encounter complex in the gas-phase protolytic reaction of In(NH₂)F₂ with NH₃ yielding In(NH₂)₂F and HF, in the singlet electronic state by ωB97X-D3(BJ) -> H–F separation for the bond created by the reaction 2.72 Å, H-F Mayer bond order (bond formed by the reaction) 0.00
the product complex of the gas-phase protolysis InCl2F + HCl → InCl3 + HF, singlet by ωB97X-D3(BJ) -> H–F separation for the bond created by the reaction 0.95 Å, H-F Mayer bond order (bond formed by the reaction) 0.89
exit-channel complex of the protolysis WH₃F₃(g) + H₂(g) → WH₄F₂(g) + HF(g), in the singlet electronic state by ωB97X-V -> H–F separation for the bond created by the reaction 0.95 Å, H-F Mayer bond order (bond formed by the reaction) 0.88